DFT results

tetragonal Zr<sub>2</sub>AgGe<sub>2</sub> (P4/mbm) was studied in r²SCAN, where its electrons per atom (filled shells, Ge 4p) equals 3.0 and its band centre from the Fermi level (filled shells, Ge 4p) equals -3.76 eV.
Within r²SCAN+rVV10, orthorhombic La<sub>6</sub>CoBi<sub>2</sub> (Amm2) is found to have an electrons per atom (filled shells, Bi 6s) of 1.6, a band centre from the Fermi level (filled shells, Bi 6s) of -10.88 eV, an electrons per atom (filled shells, Bi 6p) of 3.6 and a band centre from the Fermi level (filled shells, Bi 6p) of -2.53 eV.
orthorhombic vanadium monoantimonide (Pmma) was studied in r²SCAN+rVV10, where its electrons per atom (filled shells, V 3d) equals 4.0, its band centre from the Fermi level (filled shells, V 3d) equals -1.72 eV, its electrons per atom (filled shells, Sb 5s) equals 1.7, its band centre from the Fermi level (filled shells, Sb 5s) equals -9.42 eV, its electrons per atom (filled shells, Sb 5p) equals 3.4 and its band centre from the Fermi level (filled shells, Sb 5p) equals -3.25 eV.
tetragonal NpRu<sub>2</sub>Si<sub>2</sub> (I4/mmm) was studied in r²SCAN, where its electrons per atom (filled shells, Np 6d) equals 2.4, its band centre from the Fermi level (filled shells, Np 6d) equals -3.10 eV, its electrons per atom (filled shells, Np 5f) equals 4.0, its band centre from the Fermi level (filled shells, Np 5f) equals -0.90 eV, its electrons per atom (filled shells, Ru 4d) equals 7.5 and its band centre from the Fermi level (filled shells, Ru 4d) equals -2.62 eV.
C10H10Br2CdN2S2 (Fdd2) was studied in r²SCAN+rVV10, where its electrons per atom (filled shells, N 2p) equals 3.5, its band centre from the valence band top (filled shells, N 2p) equals -7.26 eV, its electrons per atom (filled shells, H 1s) equals 0.6, its band centre from the valence band top (filled shells, H 1s) equals -6.59 eV, its electrons per atom (filled shells, Cd 4d) equals 10 and its band centre from the valence band top (filled shells, Cd 4d) equals -7.42 eV.
Within r²SCAN+U+rVV10, TlCaCrCl6 (P-31c) is found to have an electrons per atom (filled shells, Tl 6s) of 2.0, a band centre from the valence band top (filled shells, Tl 6s) of -2.86 eV, an electrons per atom (filled shells, Tl 6p) of 0.7, an electrons per atom (filled shells, Cr 3d) of 4.4, a band centre from the valence band top (filled shells, Cr 3d) of -2.46 eV and an electrons per atom (filled shells, Cl 3p) of 5.5.
monoclinic Sr<sub>6</sub>PN<sub>2</sub>F<sub>3</sub> (C2/m) was studied in r²SCAN, where its electrons per atom (filled shells, P 3p) equals 5.0, its band centre from the valence band top (filled shells, P 3p) equals -0.69 eV, its electrons per atom (filled shells, N 2p) equals 4.9, its band centre from the valence band top (filled shells, N 2p) equals -0.62 eV, its electrons per atom (filled shells, F 2p) equals 5.8 and its band centre from the valence band top (filled shells, F 2p) equals -5.93 eV.
Within r²SCAN, rhombohedral Ba<sub>3</sub>Ga<sub>2</sub>(HPO<sub>3</sub>)<sub>6</sub> (R-3) is found to have an electrons per atom (filled shells, Ba 5p) of 6.0, a band centre from the valence band top (filled shells, Ba 5p) of -9.89 eV, an electrons per atom (filled shells, Ga 4s) of 0.5, a band centre from the valence band top (filled shells, Ga 4s) of -7.38 eV, an electrons per atom (filled shells, Ga 4p) of 0.8 and a band centre from the valence band top (filled shells, Ga 4p) of -5.14 eV.
Within r²SCAN, orthorhombic WRu<sub>2</sub>Ir (Amm2) is found to have an electrons per atom (filled shells, W 5d) of 4.8, a band centre from the Fermi level (filled shells, W 5d) of -3.14 eV, an electrons per atom (filled shells, Ru 4d) of 7.2, a band centre from the Fermi level (filled shells, Ru 4d) of -2.90 eV, an electrons per atom (filled shells, Ir 5d) of 7.8 and a band centre from the Fermi level (filled shells, Ir 5d) of -3.76 eV.
orthorhombic CsTbCdTe<sub>3</sub> (Cmcm) was studied in r²SCAN+rVV10, where its electrons per atom (filled shells, Cs 5p) equals 6.0, its band centre from the valence band top (filled shells, Cs 5p) equals -8.52 eV, its electrons per atom (filled shells, Tb 5d) equals 1.9, its electrons per atom (filled shells, Cd 4d) equals 10, its band centre from the valence band top (filled shells, Cd 4d) equals -8.55 eV and its electrons per atom (filled shells, Te 5s) equals 1.8.
Within r²SCAN, Au14InSb (Amm2) is found to have an electrons per atom (filled shells, Sb 5s) of 1.8, a band centre from the Fermi level (filled shells, Sb 5s) of -9.40 eV, an electrons per atom (filled shells, Sb 5p) of 3.4 and a band centre from the Fermi level (filled shells, Sb 5p) of -4.46 eV.
tetragonal Ti<sub>2</sub>MoGe (P4/mmm) was studied in r²SCAN, where its electrons per atom (filled shells, Ti 3d) equals 2.9, its band centre from the Fermi level (filled shells, Ti 3d) equals -1.87 eV, its electrons per atom (filled shells, Mo 4d) equals 5.4, its band centre from the Fermi level (filled shells, Mo 4d) equals -2.01 eV, its electrons per atom (filled shells, Ge 4s) equals 1.4 and its band centre from the Fermi level (filled shells, Ge 4s) equals -9.43 eV.
B2 GdAu was studied in r²SCAN, where its electrons per atom (filled shells, Gd 5d) equals 2.2, its band centre from the Fermi level (filled shells, Gd 5d) equals -2.62 eV, its electrons per atom (filled shells, Gd 4f) equals 7.1, its band centre from the Fermi level (filled shells, Gd 4f) equals -5.89 eV, its electrons per atom (filled shells, Au 5d) equals 9.6 and its band centre from the Fermi level (filled shells, Au 5d) equals -4.96 eV.
Within r²SCAN, cubic Co<sub>8</sub>IrS<sub>8</sub> (Fm-3m) is found to have an electrons per atom (filled shells, Co 3d) of 7.9, a band centre from the Fermi level (filled shells, Co 3d) of -2.13 eV, an electrons per atom (filled shells, Ir 5d) of 7.7, a band centre from the Fermi level (filled shells, Ir 5d) of -3.71 eV, an electrons per atom (filled shells, S 3p) of 4.4 and a band centre from the Fermi level (filled shells, S 3p) of -5.76 eV.
triclinic C<sub>14</sub>H<sub>12</sub>F<sub>12</sub>I<sub>2</sub>N<sub>2</sub> (P-1) was studied in r²SCAN+rVV10, where its electrons per atom (filled shells, C 2p) equals 2.4, its band centre from the valence band top (filled shells, C 2p) equals -5.08 eV, its electrons per atom (filled shells, H 1s) equals 0.7, its band centre from the valence band top (filled shells, H 1s) equals -4.31 eV, its electrons per atom (filled shells, N 2p) equals 3.5 and its band centre from the valence band top (filled shells, N 2p) equals -2.51 eV.
Tl3NiMn2Cl9 (P-3m1) was studied in r²SCAN+U, where its electrons per atom (filled shells, Tl 6s) equals 2.0, its band centre from the valence band top (filled shells, Tl 6s) equals -2.79 eV, its electrons per atom (filled shells, Tl 6p) equals 0.7, its electrons per atom (filled shells, Ni 3d) equals 8.3, its band centre from the valence band top (filled shells, Ni 3d) equals -3.12 eV and its electrons per atom (filled shells, Mn 3d) equals 5.2.